PtK4P2 (R-3m) / PBEsol / E_form: -0.35 eV atom⁻¹